DFT results

According to DFT-r2SCAN, the (100) surface of V-Pd compound VPd [Pnma] (4.6 Å film) has a work function Φ of 4.54 eV.